At the r²SCAN level, YAl3C3 in R-3m shows a volume of 12.6 Å³ per atom.